r²SCAN+rVV10 run on amorphous SiO₂ surface with 4.1 OH groups per nm², loss peak (mostly the O-H stretch of OH bonded to Si) in the infrared difference spectrum (after less before, reacting groups only, field normal to the surface, 20 cm-1 line width) of the step O-H* + SiMe3(NMe2) → O-SiMe2(NMe2)* + CH4, A_cell = 1.5 nm² (remark: not checked against measurements; one small patch, and a learned potential made the glass; noisy force constants; the product may have lower forms) finished: infrared intensity lost (per cell, as that of one line of the same height) = 60 km/mol